Computed values

Crystal; Space group; Theory; Lowest zone-centre optic mode frequency (negative when imaginary) [cm^-1]
ScBi2AlO6; P21/c, no. 14; DFT-PBEsol; 60.99